Calculated properties

[PBEsol + Boltzmann transport with electron-phonon scattering] Heusler AlHfNi2 (Fm-3m) (remark: the same calculation in r2SCAN missed its lab check): electron-phonon resistivity ρ_e-ph at T = 295 K = 35.6 μΩ-cm, EMFP at 295 K (ρλ product / phonon-limited resistivity) = 2.61 nm
[r2SCAN with HSE06 band edges] monoclinic hafnium(IV) oxide (P21/c), N at an interstitial site, at the chemical-potential limit giving the lowest formation energy, Δμ(N) = -1.03 eV (elemental reference) (remark: a lower state may be missing; the guest may have taken a host atom's site; not checked against measurements): E_f(q = -3, E_F = E_VBM) = 15.08 eV